Computed values

* WFe2Ni (space group P4/mmm), at 5 GPa: PBEsol average Fermi velocity 2.717 10⁵ m/s, largest local magnetic moment (spin contribution) 0.000 μB
* Sr-La-Y-Ag compound SrLaYAg (space group P4mm), on the lattice of CaLaYAg: optPBE-vdW (remark: doubtful) average Fermi velocity 2.743 10⁵ m/s